reaction Ru(CH2CHCH2)2(cod)* + H* → Ru(CH2CHCH2)(cod)* + CH3CHCH2* on Ru(0001) precovered with 10.1 H per nm², 1.59 nm² cell, cod: 1,5-cyclooctadiene; RPBE//rev-vdW-DF2 (remark: the search may have missed a lower arrangement of the layer; only an estimate, as no saddle converged); ETS − EIS, with the reactants adsorbed separately as the initial state 1.26 eV
C6H6* + O* → cyclo[CCHCHCHCHCH]* + OH* on the Ir(100) surface; RPBE//rev-vdW-DF2; ETS − EIS, with the reactants adsorbed separately as the initial state 1.18 eV
the reaction WO(OH)Cl2* + H* → WOCl2* + H2O* on W(110); r2SCAN+rVV10//rev-vdW-DF2 (remark: the same calculation in rev-vdW-DF2 missed its lab check; the path's real top is probably higher; only an estimate, as no saddle converged; further bonds break past the saddle); ETS − EIS, with the reactants adsorbed separately as the initial state 1.30 eV
reaction SiN(CH3)2* + H* → HN(CH3)2* + Si* on Si-terminated ZrSi2(021) (axes c < a < b); r2SCAN+rVV10//rev-vdW-DF2 (remark: the same calculation in rev-vdW-DF2 missed its lab check; the saddle is only one stage's, and another may be higher; DFT didn't follow the whole path); ETS − EIS, with the reactants adsorbed separately as the initial state 1.89 eV
reaction H2O* + O* → 2 OH* on Al/Rh-terminated RhAl(110) precovered with 8.9 O per nm², lateral cell area: 1.01 nm²; optB88-vdW//rev-vdW-DF2 (remark: the same calculation in rev-vdW-DF2 missed its lab check on clean surfaces' barriers; the surface itself rearranges; the layer rearranges into a higher form than its reference, and a lower one may exist; may include a further rebuilding of the surface); ETS − EIS, with the reactants adsorbed separately as the initial state 0.30 eV; transition-state energy relative to the separately adsorbed products 0.50 eV; transition-state destabilization relative to the clean surface, both energies referenced to the gas (positive = less stable) -0.73 eV
reaction of adsorbed H2 with adsorbed Br to give adsorbed HBr and adsorbed H on the Si-terminated (110) surface of Mo5Si3; optB88-vdW//rev-vdW-DF2 (remark: the same calculation in rev-vdW-DF2 missed its lab check; DFT didn't follow the whole path); ETS − EIS, with the reactants adsorbed separately as the initial state 1.55 eV
the reaction RhCl(PF3)2* + B* → Rh(PF3)2* + BCl* on Rh(211) precovered with 11.2 B per nm², 1.78 nm² cell; RPBE//rev-vdW-DF2 (remark: the surface itself rearranges; a bond is so stretched that an adsorbate may be little more than its pieces; it may split as it lands); ETS − EIS, with the reactants adsorbed separately as the initial state 0.56 eV
the reaction MoH2(EtCp)2* + H* → MoH2(EtCp)* + EtCpH* on Mo(110) precovered with 9.1 H per nm², 1.75 nm² cell, EtCpH: 1-ethylcyclopentadiene; RPBE//rev-vdW-DF2 (remark: an adsorbate's ring lies on the surface, and has nearly left its metal; the barrier may be too low, as DFT didn't follow the whole path; DFT didn't follow the whole path); ETS − EIS, with the reactants adsorbed separately as the initial state 2.97 eV
reaction Si3H8* + Cl* → SiH3SiH2SiH2* + HCl* on Si-terminated MnP-type RhSi(011) (axes b < a < c) precovered with 7.6 Cl per nm², lateral cell area: 1.58 nm²; r2SCAN+rVV10//rev-vdW-DF2 (remark: the same calculation in rev-vdW-DF2 missed its lab check on clean surfaces' barriers; an adsorbed state may be short-lived; the layer rearranges into a higher form than its reference, and a lower one may exist); ETS − EIS, with the reactants adsorbed separately as the initial state 1.03 eV
reaction TiCp2* + H* → Ti(Cp)* + CpH* on Si/Ti-terminated C54-TiSi2(131) (axes a < b < c); rev-vdW-DF2 (remark: this method missed its lab check; an adsorbate's ring lies on the surface, and has nearly left its metal; only an estimate, as no saddle converged); ETS − EIS, with the reactants adsorbed separately as the initial state 2.00 eV
reaction Zr(Cp)* + H* → Zr* + CpH* on Al-terminated D023-ZrAl3(110); optB88-vdW//rev-vdW-DF2 (remark: the same calculation in rev-vdW-DF2 missed its lab check; a lower minimum lies just before the saddle; only an estimate, as no saddle converged); ETS − EIS, with the reactants adsorbed separately as the initial state 3.52 eV
the reaction RuCl4* + Al* → RuCl3* + AlCl* on Al-terminated RuAl(100) precovered with 14.9 Al per nm², 1.07 nm² cell; RPBE//rev-vdW-DF2 (remark: an adsorbed state may be short-lived; the layer is metastable; the barrier may be too low, as DFT didn't follow the whole path; only an estimate, as no saddle converged; further bonds break past the saddle); ETS − EIS, with the reactants adsorbed separately as the initial state 0.68 eV
MoF6* + SiH3* → MoF5* + SiH3F* over the Mo/Si-terminated (110) surface of the tetragonal polymorph of MoSi2; optB88-vdW//rev-vdW-DF2 (remark: the same calculation in rev-vdW-DF2 missed its lab check; only an estimate, as no saddle converged); ETS − EIS, with the reactants adsorbed separately as the initial state 0.24 eV
elementary step Al(N(CH3)2)3* + NiCl2* → Al(N(CH3)2)3Cl* + NiCl* over NiAl(100) with Al termination; r2SCAN+rVV10//rev-vdW-DF2 (remark: the same calculation in rev-vdW-DF2 missed its lab check; close to its periodic image, so may depend on the cell's size); ETS − EIS, with the reactants adsorbed separately as the initial state 0.98 eV
reaction Ni(tmeda)Cl2* + Al* → Ni(tmeda)Cl* + AlCl* on Al-terminated Ni2Al3(10-11), tmeda: tetramethylethylenediamine; optB88-vdW//rev-vdW-DF2 (remark: the same calculation in rev-vdW-DF2 missed its lab check; the barrier may be too low, as DFT didn't follow the whole path); ETS − EIS, with the reactants adsorbed separately as the initial state 0.52 eV
the reaction Hf(CH3)2Cp2* + H* → Hf(CH3)2(Cp)* + CpH* on Si-terminated HfSi(210) (axes b < c < a); optB88-vdW//rev-vdW-DF2 (remark: the same calculation in rev-vdW-DF2 missed its lab check; only an estimate, as no saddle converged); ETS − EIS, with the reactants adsorbed separately as the initial state 1.03 eV
Al(N(CH3)2)2* + CuI* → Al(N(CH3)2)2I* + Cu* over the η2-CuAl(001) surface terminated by Al and Cu (cell axes b < c < a); rev-vdW-DF2 (remark: this method missed its lab check); ETS − EIS, with the reactants adsorbed separately as the initial state 0.79 eV
reaction Co(EtCp)* + H* → Co* + EtCpH* on Co/Si-terminated CoSi2(110), EtCpH: 1-ethylcyclopentadiene; RPBE//rev-vdW-DF2; ETS − EIS, with the reactants adsorbed separately as the initial state 1.10 eV
reaction Ni(CH2CHCH2)(Cp)* + H* → Ni(CH2CHCH2)* + CpH* on Ni/Si-terminated NiSi(111) precovered with 2.6 H per nm², lateral cell area: 1.16 nm²; optB88-vdW//rev-vdW-DF2 (remark: the same calculation in rev-vdW-DF2 missed its lab check on clean surfaces' barriers; the layer rearranges into a higher form than its reference, and a lower one may exist; DFT didn't follow the whole path); ETS − EIS, with the reactants adsorbed separately as the initial state 0.93 eV
*NiCl2 + *Zn → *NiCl + *ZnCl on Ni(111); r2SCAN+rVV10//rev-vdW-DF2 (remark: the same calculation in rev-vdW-DF2 missed its lab check; close to its periodic image, so may depend on the cell's size); ETS − EIS, with the reactants adsorbed separately as the initial state 0.45 eV
the reaction cyclo[CCH(O)CHCHCH]* + O* → cyclo[C(O)CCHCHCH]* + OH* on Cu(111); r2SCAN+rVV10//rev-vdW-DF2 (remark: the same calculation in rev-vdW-DF2 missed its lab check); ETS − EIS, with the reactants adsorbed separately as the initial state 0.70 eV
TiF4* + H* → TiF3* + HF* on Al3Ti(110) (Al termination, precovered with 17.1 H per nm²), lateral cell area: 1.4 nm²; optB88-vdW//rev-vdW-DF2 (remark: the same calculation in rev-vdW-DF2 missed its lab check on clean surfaces' barriers; the layer rearranges into a higher form than its reference, and a lower one may exist; the search may have missed a lower arrangement of the layer; the barrier may be too low, as DFT didn't follow the whole path; a lower path may have been missed; a lower minimum lies just before the saddle; only an estimate, as no saddle converged); ETS − EIS, with the reactants adsorbed separately as the initial state 1.89 eV
step HfCl* + H* ⟶ HCl* + Hf* on the mixed Hf/N-terminated HfN(100) slab; rev-vdW-DF2 (remark: this method missed its lab check; freeing the products takes more than this barrier; a lower minimum lies just before the saddle; only an estimate, as no saddle converged; a reactant or product has no intact minimum); ETS − EIS, with the reactants adsorbed separately as the initial state 3.24 eV